Task: estimate the DFT (r2SCAN) result for the Na_{i}-Al_{Si} associate in α-quartz silica (defect charge of 0) (remark: such values missed their lab check).
Answer: initial-state Si 2p binding-energy shift from the perfect crystal (one atom 4.0 Å from the defect's centre) 0.43 eV and initial-state Si 2p binding-energy shift from the perfect crystal (one atom 4.2 Å from the defect's centre) 0.43 eV

Task: estimate the HSE06 on r²SCAN geometries result for Pt interstitial in hydrogenated amorphous silicon nitride (a-SiN:H, 20 at.% H) (charge state 0, averaged over the lowest-energy site in each cell) (remark: not checked against measurements; the glass is a bond-switching model; the glass settled further in some cells).
Answer: solution energy (against a free Pt atom) -4.74 eV

Q: What does RPBE//rev-vdW-DF2 give for MoSi2(s) deposition via Mo(N(CH3)2)4(g) + 6 SiH2I2(g) → MoSi2(s) + 4 SiHI3(g) + 4 CH3NCH2(g) + 6 H2(g) (remark: this method missed its lab check, putting depositions too far uphill)?
A: The electronic reaction energy is 1.08 eV, the reaction free energy with each gas at 1 bar (200 °C) is -3.86 eV, the reaction free energy with each gas at 1 bar (300 °C) is -4.72 eV and the reaction free energy with each gas at 1 bar (400 °C) is -5.60 eV.

Task: estimate the r²SCAN on HSE06 geometries result for K_{Ga} in monoclinic gallium(III) oxide (charge +1, spin 3/2, on the Ga site with 4 O at a mean 1.84 Å, about C1 symmetry, nucleus: Ga with 6 O at 1.88 to 2.11 Å, 5.07 Å from the atom with the most spin) (remark: a lower, rearranged state exists; the isotropic part lacks core polarization; in a test radical the isotropic part was over 25% off the all-electron value).
Answer: isotropic ⁶⁹Ga hyperfine coupling a -29.2 MHz and axial ⁶⁹Ga hyperfine coupling b (A∥ = a + 2b) -0.45 MHz

Task: estimate the r²SCAN+rVV10//rev-vdW-DF2 result for Al(CH3)2 on Al/Ni-terminated NiAl(110) with 1.2 iPr-dad nm⁻² preadsorbed (1.64 nm² cell, iPr-dad: 1,4-diisopropyl-1,4-diazabutadiene) (remark: the same calculation in rev-vdW-DF2 missed its lab check on clean surfaces; the clean surface's cell may differ in width).
Answer: change in adsorption energy from the clean surface (positive if weaker) -0.14 eV

Q: What does RPBE on r²SCAN geometries give for Hf migration by the vacancy mechanism in Ta2AlC (space group P63/mmc) (starting from Hf on Al's site and a vacancy of Al, whose lowest pair has Hf moved to Ta's site) (remark: not checked against measurements; activation energies built on it missed their lab check)?
A: The migration barrier (within the (001) plane) is 1.27 eV and the top of the highest hop in which the guest moves (above the lowest guest-vacancy pair) is 1.27 eV.

Q: What does PBEsol ΔSCF on r²SCAN+rVV10 geometries give for a C atom (in C2H6In; bonded to 3 H and In) of reacted InMe3 (split into C2H6In (on Al and F) and CH3 (on Al)) on AlN(0001) with a 3:4 ratio of adsorbed F to top-layer Al (1.00 nm⁻² coverage) (remark: not checked against measurements; the slab has an unscreened polarization field; other products may be lower)?
A: The core-level C 1s binding-energy shift (relative to C bonded to 3 H and In in gaseous InMe3) is 0.78 eV.

Task: estimate the r²SCAN-D4//ωB97X-D3(BJ) result for the product complex of the gas-phase protolysis Ta((CH3)3CN)(N(CH3)2)3 + (CH3)3CNH2 → Ta((CH3)3CNH)((CH3)3CN)(N(CH3)2)2 + HN(CH3)2 (singlet) (remark: not checked against measurements).
Answer: enthalpy at 298 K relative to the separated reactants -32.9 kJ/mol

Q: What does r²SCAN+rVV10 give for the reaction Cd* + 2 F* + pyridine(g) → Cd vacancy + CdF2(py)(g) (py = pyridine) at a top Cd atom (originally bonded to 7 F) on (111) surface of CdF2 (1.50 nm² slab cell) (remark: not checked against measurements)?
A: The overall reaction energy per atom removed is 3.78 eV.

Task: estimate the hybrid DFT (HSE06) result for Pd migration by the interstitial mechanism in MgO (space group Fm-3m) (path: the lowest for long-range travel, charge +2) (remark: not checked against measurements).
Answer: lowest principal value of the saddle's elastic dipole less the ground state's orientation average (positive if it expands the crystal) -9.3 eV, middle principal value of the saddle's elastic dipole less the ground state's orientation average (positive if it expands the crystal) -0.5 eV and highest principal value of the saddle's elastic dipole less the ground state's orientation average (positive if it expands the crystal) 3.3 eV

Task: estimate the r²SCAN molecular dynamics result for the recoil ejection of Si(SiH)F2 from the surface of H-terminated Si(111) (one H per surface Si) after addition of 1.7 HF per nm² (recoil: 24.88 eV to whole Si(SiH)F2, direction: outward normal, Si-Si bonds to surface: 3, depth of group's Si below highest atom: 2.98 Å, cell: 1.15 nm², temperature: 0 K, one trajectory).
Answer: magnetic moment within the Si(SiH)F2's atomic spheres (at 7.59 fs) 0.00 μB, magnetic moment within the Si(SiH)F2's atomic spheres (at 15.17 fs) 0.00 μB, magnetic moment within the Si(SiH)F2's atomic spheres (at 22.83 fs) 0.00 μB, magnetic moment within the Si(SiH)F2's atomic spheres (at 30.54 fs) 0.00 μB, magnetic moment within the Si(SiH)F2's atomic spheres (at 39.55 fs) 0.50 μB and magnetic moment within the Si(SiH)F2's atomic spheres (at 48.66 fs) 0.43 μB

Task: estimate the PBEsol on r²SCAN+rVV10 geometries result for Hf-site co-substituted SrHfO3 perovskite (1 In + 1 Nb, 8-f.u. cell) (lowest-energy config. found, stress = 0, SG P-1, pseudocubic a ≤ b ≤ c) (remark: this method missed its lab check).
Answer: optical permittivity along a 4.53, optical permittivity along b 4.56 and optical permittivity along c 4.53

Q: What does LC-ωPBE-D3(BJ)/SMD//B3LYP-D4 give for neutral aqueous hydrolysis of Si(OH)3–Ge(GeH3)3 (a cluster mimicking SiGe) at the Si–Ge bond (associative mechanism, in pure water, 3 extra water molecules treated explicitly) (remark: this method missed its lab check; the change with temperature is unreliable; ωB97M-V's barriers for Ge and SiGe are far above those from measured etch rates)?
A: The log10 of the Eyring rate per bond in s⁻¹ (80 °C, in pure water) is -1.2 and the log10 of the Eyring rate per bond in s⁻¹ (160 °C, in pure water) is -0.3.

Q: What does r²SCAN-D4//ωB97X-D3(BJ) give for the product complex of the gas-phase abstraction Ni(tmeda)Cl2 + Cl → Ni(CH3N(CH3)CH2CHN(CH3)CH3)Cl2 + HCl (doublet; tmeda: tetramethylethylenediamine) (remark: not checked against measurements; spin-contaminated)?
A: The enthalpy at 298 K relative to the separated reactants is -140.1 kJ/mol.

Q: What does optB88-vdW//rev-vdW-DF2 give for the reaction Rh(CH2CHCHCH2)(Cp)* → Rh(Cp)* + CH2CHCHCH2* on Rh(111) precovered with 12.7 H per nm² (1.57 nm² cell) (remark: the same calculation in rev-vdW-DF2 missed its lab check on clean surfaces' barriers; no saddle was found on the path; the clean surface's value is doubtful)?
A: The energy of the proposed path's top less that on the clean surface, both relative to the gas is 1.79 eV.

Task: estimate the RPBE//rev-vdW-DF2 result for SiH2I2 on the CH3O-modified NbSi2(10-12) slab (silicon termination, initial CH3O surface density 7.8 per nm²) (slab cell with a surface area of 1.53 nm²) (remark: the same calculation in rev-vdW-DF2 missed its lab check on clean surfaces; the surface itself rearranges; it may split as it lands).
Answer: adsorption energy (negative if bound) 0.19 eV

Task: estimate the harmonic transition-state theory on optB88-vdW//rev-vdW-DF2 result for the reaction CoH(PF3)4* → CoH(PF3)3* + PF3* on Si-terminated CoSi2(111) precovered with 5.4 Cl per nm² (1.49 nm² cell) (remark: the same calculation in rev-vdW-DF2 missed its lab check on clean surfaces' barriers; the barrier may be too high, as the path starts above the reactants' lowest state; only an estimate, as no saddle converged; may be too fast, as any rise to the separated fragments isn't counted).
Answer: log10 of the forward rate constant in s⁻¹ (200 °C) -7.0, log10 of the forward rate constant in s⁻¹ (300 °C) -3.5, log10 of the forward rate constant in s⁻¹ (400 °C) -1.0 and log10 of the reaction probability per collision from the gas (300 °C, if the layer doesn't block it) -12.7

Q: What does r²SCAN + transition-state theory give for hydrogen interstitial defect in a-In-Sn-O, In/Sn = 9/1 (structure 6, 153 atoms per cell) (remark: a learned potential made the glass; the activation energy is too high, to judge by measurements on In-Ga-Zn oxides)?
A: The log10 of the defect's diffusivity in cm²/s (charge +1, at 100 °C) is -19.5, the log10 of the defect's diffusivity in cm²/s (charge +1, at 200 °C) is -15.8, the log10 of the defect's diffusivity in cm²/s (charge +1, at 300 °C) is -13.3 and the log10 of the defect's diffusivity in cm²/s (charge +1, at 400 °C) is -11.6.

Q: What does PBEsol + non-self-consistent spin-orbit coupling on rescaled r²SCAN geometries give for a self-supporting film (orientation (100), thickness 1.05 nm) of OsAl (space group No. 221) (7 atomic layers, Al-terminated on both sides, T = 300 K, transport along [010]) (remark: not checked against measurements)?
A: The ballistic conductance per width is 12.1 G₀/nm, the ballistic conductance per cross-sectional area is 0.898 ×10¹⁵ S/m², the ratio to the bulk's ballistic conductance per area is 0.741 and the ratio to the bulk's conductivity (at the same constant relaxation time) is 0.578.

Task: estimate the rev-vdW-DF2 result for a 2-atom Bi cluster on monolayer 1T-PtSe2 (lowest form found, unreacted with the surface) (remark: the same calculation in r2SCAN+rVV10 missed its lab check).
Answer: binding energy per atom against isolated adatoms (positive if bound) 0.96 eV, energy to detach one atom as an isolated adatom 1.92 eV and binding energy per atom against free atoms (positive if bound) 1.82 eV

Task: estimate the HSE06+D3(BJ) result for S on O's site near the interface of amorphous HfO2 on monolayer WS2 (0.7 Å into the amorphous HfO2 from interface 1, at a site bonded to 2 Hf) (remark: one site in one model).
Answer: net spin moment (charge state 0) 0.00 μB, length of the S atom's shortest bond, to Hf (charge state 0) 2.472 Å and intrinsic atomic orbital (IAO) charge of the S atom (charge state 0) -0.58 e

Q: What does rev-vdW-DF2 give for an ordered monolayer of the phosphonic acid C6H2F5O3P (R-PO(OH)2 → RPO3H* + H*, R = pentafluorophenyl, H* on a surface anion) on pristine (001) facet of monoclinic-phase HfO2 (areal density 2.53 nm⁻², 2-molecule supercell) (remark: this kind of calculation missed its lab check; protons moved, so the layer isn't quite the equation's product; includes a rearrangement of the surface)?
A: The monolayer thickness (from the uncoated surface's top atom to the molecules', not counting H) is 6.4 Å.

Q: What does DFT (r2SCAN) give for an O atom (bonded to 1 In and 3 Zn; to 1 In and 4 Zn without the defect; 2.75 Å from the defect) at an O vacancy holding one H (charge -1; as H on metal; the missing O was bonded to 2 In and 1 Zn; nearest metals In at 1.8 Å, In at 1.9 Å, Zn at 2.2 Å, Ga at 3.3 Å and Zn at 3.5 Å) in a-InGaZnO4 (cooling rate 3 K/ps) (remark: such values missed their lab check; a learned potential made the glass; it may ionize in a larger cell; metals trap two of the electrons, and in HSE06 such forms are almost never as stable as charge +1)?
A: The quadrupole coupling C_Q of ¹⁷O is 2.09 MHz and the field-gradient asymmetry η is 0.81.

Q: What does RPBE//rev-vdW-DF2 give for CH3CHOH adsorbed on the Ru(0001) surface precovered with 9.8 × 10^14 CO/cm² (slab cell with a surface area of 1.02 nm²) (remark: the same calculation in rev-vdW-DF2 missed its lab check on clean surfaces; includes a transfer of charge that depends on the cell, and is probably overstated)?
A: The formation energy (against CH4(g), H2O(g) and H2(g)) is 2.36 eV.